First-principles data

a learned potential (on structures that it relaxed and DFT didn't) predicts that Li2Mn(CO3)2 in Fdd2 (ion: Cu, by: interstitial, directions: 1) has an Em (Cu_i, lowest-barrier path, MLIP) of 0.441 eV. a learned potential (on structures that it relaxed and DFT didn't) gives calcium pyrotantalate (Ca2Ta2O7) in Fd-3m (ion: Cu, by: interstitial, directions: 1) an Em (Cu_i, lowest-barrier path, MLIP) of 1.971 eV. a learned potential (on structures that it relaxed and DFT didn't) predicts that NiTiTeO6 in P42nm (ion: Cu, by: interstitial, directions: 1) has an Em (Cu_i, lowest-barrier path, MLIP) of 1.406 eV. a learned potential (on structures that it relaxed and DFT didn't) gives CaSiN in P-3m1 (ion: Cu, by: interstitial, directions: 1) an Em (Cu_i, lowest-barrier path, MLIP) of 1.93 eV.